DFT results

At the r2SCAN level, tetragonal YNi2Ge2 [I4/mmm, No. 139] shows a magnetic moment of 0.00 Bohr magnetons per atom.

According to r2SCAN, monoclinic Pd7Se2 [P21/c, No. 14] has a magnetic moment of 0.00 Bohr magnetons per atom.

At the r2SCAN level, CoAlGe [Pnma] (remark: the magnetic order is undecided) shows a magnetic moment of 0.04 Bohr magnetons per atom.

At the r2SCAN level, hexagonal BaAl2O4 [P6322, No. 182] shows a magnetic moment of 0.00 Bohr magnetons per atom.

According to r2SCAN, cubic SrSnO3 [Pm-3m] has a magnetic moment of 0.00 Bohr magnetons per atom.

According to r2SCAN, monoclinic Tm5TaN6 [C2/m, No. 12] (remark: 4f moments left out) has a magnetic moment of 0.00 Bohr magnetons per atom.

According to vdW-DF-cx, monoclinic Cu2Te3 [C2/m, No. 12] has a magnetic moment of 0.00 Bohr magnetons per atom.

At the r2SCAN level, Cs2NaAl3F12 [R-3m] shows a magnetic moment of 0.00 Bohr magnetons per atom.

At the r2SCAN level, cubic Li2AgSb [F-43m, No. 216] shows a magnetic moment of 0.00 Bohr magnetons per atom.

At the r2SCAN level, D03 Fe3Ga shows a magnetic moment of 1.92 Bohr magnetons per atom.

At the r2SCAN+rVV10 level, CaCd2P2 [P-3m1] shows a magnetic moment of 0.00 Bohr magnetons per atom.

According to r2SCAN, trigonal CuTaNbS4 [P3m1, No. 156] has a magnetic moment of 0.00 Bohr magnetons per atom.

According to r2SCAN, orthorhombic Y3GeSe2 [Immm, No. 71] has a magnetic moment of 0.00 Bohr magnetons per atom.

At the r2SCAN+rVV10 level, orthorhombic BiInO3 [Pnma, No. 62] shows a magnetic moment of 0.00 Bohr magnetons per atom.

At the r2SCAN+rVV10 level, CdI2-type MgI2 [P-3m1, No. 164] shows a magnetic moment of 0.00 Bohr magnetons per atom.

According to r2SCAN, AgCu2PSe4 [I-42m] has a magnetic moment of 0.00 Bohr magnetons per atom.

According to r2SCAN, monoclinic Zr2Nb2C3 [C2/m, No. 12] has a magnetic moment of 0.00 Bohr magnetons per atom.

According to r2SCAN, tetragonal Ba3Sc2F12 [P4/mbm, No. 127] has a magnetic moment of 0.00 Bohr magnetons per atom.

According to r2SCAN, tetragonal Ti5GeSi2 [I4/mcm, No. 140] has a magnetic moment of 0.00 Bohr magnetons per atom.

At the r2SCAN level, rhombohedral Ti4C3O [R-3m, No. 166] shows a magnetic moment of 0.00 Bohr magnetons per atom.

At the r2SCAN+U level, bradleyite (Na3Mg(CO3)(PO4)) shows a magnetic moment of 0.00 Bohr magnetons per atom.

At the r2SCAN level, In2SiTe [I-42d] shows a magnetic moment of 0.00 Bohr magnetons per atom.

According to r2SCAN, orthorhombic Sc5AsSe4 [Immm, No. 71] has a magnetic moment of 0.00 Bohr magnetons per atom.

At the r2SCAN level, orthorhombic TiAsTe [Immm, No. 71] shows a magnetic moment of 0.00 Bohr magnetons per atom.